Computed values

Formula & Space group & Case & Functional & Result \\
\hline
Ge9Si & I-4m2 & +2.4% biaxial strain in the (001) plane & r2SCAN & strain-induced change in total energy 10.51 meV/atom; ⟨σ_∥⟩ (tension positive) 3.121 GPa \\
Ba4CaZr5O15 & Cmmm & -1% uniaxial strain along [001] & rigid-ion Morse (force field) & strain-induced change in total energy 1.712 meV/atom; longitudinal stress in uniaxial tension (+) or compression (−) -3.810 GPa \\
VFe2Co & P4/mmm & -0.75% uniaxial strain along [100] & MACE-MPA-0 (machine-learned potential) & strain-induced change in total energy 0.251 meV/atom; longitudinal stress in uniaxial tension (+) or compression (−) -0.898 GPa \\
ordered AlP0.5As0.5 & R3m & -1.2% biaxial strain in the (11-20) plane & GFN1-xTB (tight binding) & strain-induced change in total energy 2.570 meV/atom; ⟨σ_∥⟩ (tension positive) -1.604 GPa \\
MgGeN2 & R3m & -0.75% biaxial strain in the (0001) plane & r2SCAN & strain-induced change in total energy 1.738 meV/atom; ⟨σ_∥⟩ (tension positive) -2.829 GPa \\
Cu2GaAlSe4 & I-4 & -1.5% uniaxial strain along [100] & PET-OMAD-S (machine-learned potential) & strain-induced change in total energy 0.675 meV/atom; longitudinal stress in uniaxial tension (+) or compression (−) -0.650 GPa \\
cinnabar HgTe & - & +1.5% biaxial strain in the (0001) plane & PBE+D3 & strain-induced change in total energy 2.461 meV/atom; ⟨σ_∥⟩ (tension positive) 0.784 GPa \\
In3GaTe2Se2 & F222 & +1% uniaxial strain along [001] & r2SCAN & strain-induced change in total energy 0.277 meV/atom; longitudinal stress in uniaxial tension (+) or compression (−) 0.317 GPa \\